Calculated properties

Q: What does r2SCAN+rVV10 give for Cm ScAl3N4(010) on P42/mnm MoO2(101) (remark: an idealized interface; this method failed its lab check)?
A: The inverse interface capacitance 1/Ci (ions frozen) is 0.0 m²/F and the EOT adder in the frozen-ion approximation is 0.0 Å.